[DFT-r2SCAN] Cr4GeC2As (space group P-6m2, no. 187): K = 135 GPa, Ranganathan–Ostoja-Starzewski anisotropy index = 0.10
[r²SCAN+U] Co2OF3 (space group Imma, no. 74): K = 126 GPa